- an As vacancy near the interface of Al2O3 on cation-terminated In0.5Ga0.5As(001), 2.0 Å into the In0.5Ga0.5As from interface 1, the upper cation-terminated (001) face of In0.5Ga0.5As against Al2O3, at a site bonded to 2 Ga + 2 In: r²SCAN (remark: one site in one model; one charge is only metastable; includes a wider rearrangement of the stack; not converged with the cell's size; the same calculation in HSE06 missed its lab check) transition level above valence band of In0.5Ga0.5As (-1/-3) 1.24 eV, transition level above valence band of In0.5Ga0.5As (-2/-3) 0.96 eV